Calculated properties

ordered In$_{0.4}$Al$_{0.6}$P [No. 160], (0001) biaxial strain, ε = +1% by GFN1-xTB (tight binding) => cell volume per atom 23.7 Å^3/atom
Au$_3$AgPd$_{20}$ [No. 139] by GGA-PBEsol => cell volume per atom 14.9 Å^3/atom
CsRbMgI4 [I4mm, tetragonal] by r2SCAN meta-GGA => cell volume per atom 45.4 Å^3/atom
Mg4IrPtAl2 [P-6m2], at 6 GPa by GGA-PBEsol => cell volume per atom 16.5 Å^3/atom
L12 Al$_3$Pu by OFR2 => cell volume per atom 18.7 Å^3/atom
AlNi$_2$PtSc$_4$ [No. 166], (0001) biaxial strain, ε = -0.5% by PET-OMAD-S (machine-learned potential) => cell volume per atom 16.7 Å^3/atom
TlZr$_2$N [No. 194] by r2SCAN meta-GGA => cell volume per atom 17.7 Å^3/atom
Al$_5$Ir$_2$NiCo$_2$ [No. 1], ordered variant in Cm by GGA-PBEsol => cell volume per atom 12.3 Å^3/atom
NiCs$_2$F$_5$ [No. 123] by LDA+U => cell volume per atom 18.9 Å^3/atom
BaTiRuO6 [P-31c] by SevenNet-0 (machine-learned potential) => cell volume per atom 15.2 Å^3/atom
AuIr$_3$ [No. 139] by r2SCAN meta-GGA => cell volume per atom 15.0 Å^3/atom
NiCo$_5$NbTa [No. 123] by GGA-PBEsol => cell volume per atom 11.6 Å^3/atom
CuW [No. 51] by PET-OMat-S (machine-learned potential) => cell volume per atom 14.1 Å^3/atom
full-Heusler GaCo$_2$Zr by GGA-PBEsol => cell volume per atom 13.3 Å^3/atom
Ir$_3$Si$_4$ [No. 166] by GGA-PBEsol => cell volume per atom 15.1 Å^3/atom
SnIn$_2$Sr$_3$Ge [No. 44] by r2SCAN meta-GGA => cell volume per atom 32.5 Å^3/atom